DFT-r2SCAN predicts that interstitial N at the Si-terminated NiSi₂(111) ∥ Ta-terminated WC-prototype TaN(0001) coincidence interface (1 solute per 0.88 nm², 7:12 surface unit cell match, twist angle 10.9°, TaN strain -1% and -1%) (remark: not checked against measurements; an idealized interface, with no sites tried inside the TaN) has a segregation energy at the most stable site, relative to an interstitial site in bulk NiSi₂ (negative = favourable) of -2.32 eV.
r2SCAN + dilute-defect thermodynamics gives off-center Si on Ca's site in CaSi (space group Cmcm) (remark: not checked against measurements) an effective defect formation energy in the stoichiometric compound at low temperature of 2.33 eV.
DFT-HSE06 predicts that antisite nitrogen on the gallium sublattice in alpha-GaN (charge +1, spin 1/2, about C3v symmetry, nucleus: N with 3 N at 1.45 Å, part of the defect and with the most spin) has a Np↑ − Np↓ in the atom's PAW sphere of 0.367 electrons.
rev-vdW-DF2//r2SCAN+rVV10 gives the reaction HfCl4 → HfCl4* (between the inhibitors) at a full inhibitor layer of aniline (bound by aniline + OH* → C6H6N* + H2O; 3.6 per nm²) on (0001) surface of wurtzite CoO bearing 5.7 bridging OH groups per square nanometre, representing cobalt native oxide (1.40 nm² of surface per supercell) (remark: not checked against measurements; this method nearly closes the oxide's gap) a reaction energy with the products still adsorbed, referenced to the separated reactants of -2.02 eV.